| formula | symmetry | functional | remark | magnetic moment per atom [μ_B/atom] |
|---|---|---|---|---|
| NpBa2S6 | I-4m2, tetragonal | DFT (r2SCAN) | the magnetic order is undecided | 0.33 |
| Ba2Na2O3 | I213, cubic | DFT (r2SCAN) | - | 0.00 |
| gallium selenide | P2/m, monoclinic | r²SCAN+rVV10 | - | 0.00 |
| sodium iron arsenide | P4/nmm, tetragonal | DFT (r2SCAN) | - | 0.00 |